monoclinic MgLa5 [#12]
functional: r2SCAN
net magnetic moment: 0.00 μB/atom

orthorhombic Sn4CoGd2 [#38]
functional: r2SCAN
net magnetic moment: 0.00 μB/atom

rhombohedral CoHgF2 [#166]
functional: r²SCAN+U+rVV10
net magnetic moment: 0.75 μB/atom

monoclinic CoMg13 [#12]
functional: r2SCAN
net magnetic moment: 0.00 μB/atom

tetragonal Mn2RbCs2F7 [#139]
functional: r²SCAN+U
net magnetic moment: 0.00 μB/atom

monoclinic CuCs4P2Cl12 [#12]
functional: r²SCAN+rVV10
net magnetic moment: 0.00 μB/atom

tetragonal SnVZr [#129]
functional: r2SCAN
net magnetic moment: 0.00 μB/atom

rhombohedral Ti3ScMg2S8 [#166]
functional: r2SCAN
net magnetic moment: 0.00 μB/atom

monoclinic NpLiNa2O4 [#10]
functional: r²SCAN+U
net magnetic moment: 0.25 μB/atom

rhombohedral VLiNa2Br6 [#146]
functional: r²SCAN+U+rVV10
net magnetic moment: 0.20 μB/atom

Eu2Pd2In [C2/c]
functional: r2SCAN
net magnetic moment: 2.83 μB/atom

rhombohedral Cu2Ni3 [#166]
functional: r2SCAN
net magnetic moment: 0.00 μB/atom

CrThN2 [P4/mmm]
functional: r2SCAN
net magnetic moment: 0.00 μB/atom

monoclinic UPaNa2S6 [#14]
functional: r2SCAN
net magnetic moment: 0.00 μB/atom

rhombohedral TcAg6Cl12 [#148]
functional: r²SCAN+rVV10
net magnetic moment: 0.00 μB/atom

Ce2Ir3Be [R-3m]
functional: r2SCAN
net magnetic moment: 0.14 μB/atom

orthorhombic Sn3AuTi5 [#46]
functional: r2SCAN
net magnetic moment: 0.04 μB/atom

tetragonal potassium tetrafluorocuprate(II) [#139]
functional: r2SCAN
net magnetic moment: 0.14 μB/atom

monoclinic ZrHf2Sc8 [#12]
functional: r2SCAN
net magnetic moment: 0.00 μB/atom

Sr2Cu2NpS5 [C2/m]
functional: r2SCAN
net magnetic moment: 0.00 μB/atom

cubic V4CuS8 [#216]
functional: r2SCAN
net magnetic moment: 0.40 μB/atom

TiNbMoCo [F-43m]
functional: r2SCAN
net magnetic moment: 0.00 μB/atom

monoclinic ordered Ba2.5Sr0.5Ag2 [#12]
functional: r2SCAN
net magnetic moment: 0.00 μB/atom

rhombohedral Pu3Ce3LiS8 [#166]
functional: r2SCAN
net magnetic moment: 0.00 μB/atom